According to r²SCAN, an O atom (bonded to 1 In, 1 Ga and 2 Zn; 3.02 Å from the defect) at interstitial H (charge -1; as H on metal; nearest metals Zn at 1.8 Å, In at 1.9 Å, Zn at 2.5 Å, Ga at 2.8 Å and In at 3.1 Å) in InGaZnO$_4$ (amorphous, low density, 5.53 g/cm³) (remark: such values missed their lab check; a learned potential made the glass; usually not the lowest form at this charge) has a quadrupole coupling C_Q of ¹⁷O of -2.25 MHz and a field-gradient asymmetry η of 0.88.